DFT results

We ran r2SCAN on HSE06 geometries on a Cr substitutional (CrSi) in Si (charge 0, spin 1, about Td symmetry, nucleus: Si with 3 Si at 2.35 Å and 1 Cr at 2.44 Å, 2.44 Å from the atom with the most spin, mean of 4 alike) (remark: may be spin-contaminated) and found that its site spin magnetisation (Voronoi-cell integration) is -0.154 electrons.

We ran PBEsol on HSE06 geometries on a vacancy of C next to a vacancy of C in 4H-SiC [P63mc] (4H polytype, charge +1, spin 1/2, on the hexagonal site of C and the quasi-cubic site of C, about Cs symmetry, nucleus: Si with 4 C at 1.88 to 1.90 Å, 3.05 Å from the atom with the most spin, mean of 2 alike) and found that its site spin magnetisation (Voronoi-cell integration) is 0.016 electrons.

When Al on Si's site in alpha-quartz SiO2 [P3221] (charge 0, spin 1/2, about C1 symmetry, nucleus: Si with 4 O at 1.59 to 1.67 Å, 1.67 Å from the atom with the most spin) is calculated with PBEsol on HSE06 geometries (remark: HSE06, which gave the structure, may spread the hole too far), the site spin magnetisation (Voronoi-cell integration) is -0.005 electrons.

When substitutional N on the O site (NO) in ferroelectric orthorhombic HfO2 (charge +2, spin 1/2, on the O site with 3 Hf at a mean 2.10 Å, about C1 symmetry, nucleus: Hf with 7 O at 2.03 to 2.42 Å, 3.22 Å from the atom with the most spin) is calculated with PBEsol on HSE06 geometries (remark: the electron may be partly the host's own), the site spin magnetisation (Voronoi-cell integration) is 0.010 electrons.